Calculations on CaO2 (C2/c) (+3% uniaxial strain along [010]) with PBEsol yield a calculated energy band gap of 3.14 eV.